DFT results

compound; case; method; remark; result
corundum (Al₂O₃); interstitial Pd atom (Pdᵢ); r2SCAN; -; "Bader charge of the Pd atom (defect charge +2) 0.75 e; Bader charge of the Pd atom (defect charge +1) 0.27 e; Bader charge of the Pd atom (defect charge 0) -0.37 e; Bader charge of the Pd atom (defect charge -2) -1.49 e"
gas-phase electron-impact dissociative ionization Ru(CO)₃(PH₃) + e⁻ → CO⁺ + Ru(CO)₂(PH₃) + 2e⁻; -; ωB97M-V//ωB97X-D3(BJ); not checked against measurements; thermochemical threshold energy at 0 K 15.89 eV